DFT results

We ran r2SCAN+rVV10 on I6ThTi (R3, no. 146) and found that its formation enthalpy is -1.21 eV atom⁻¹.
We ran r2SCAN+rVV10 on Bi4GeTe7 (P3m1) and found that its formation enthalpy is -0.22 eV atom⁻¹. When Bi4GeTe7 (P-3m1) is measured, the formation enthalpy is -191 kJ/mol.
We ran r2SCAN+rVV10 on Mn2PtGa2 (Cmmm) and found that its formation enthalpy is -0.43 eV atom⁻¹.
When CrTaF8 (C2/c) is calculated with r2SCAN+U, the formation enthalpy is -3.23 eV atom⁻¹.
We ran HSE06 on AlCuP2Rb2 (P42/m, no. 84) and found that its formation enthalpy is -0.52 eV atom⁻¹.
We ran r2SCAN on ThRhH5 (P21) and found that its formation enthalpy is -0.45 eV atom⁻¹.
When K2O6RuSb (P4/mmm, no. 123) is calculated with r2SCAN, the formation enthalpy is -1.51 eV atom⁻¹.
We ran r2SCAN+rVV10 on vanadium diiodide (Fd-3m, no. 227) and found that its formation enthalpy is -0.85 eV atom⁻¹. Measurements on VI2 (CdI2 type, P-3m1) find a formation enthalpy of -252 kJ/mol.